Calculated properties

QSGW gives rhombohedral HfSeH$_{2}$ (R3m, no. 160) a calculated lowest direct band-gap energy E$_{dir}$ of 1.577 eV.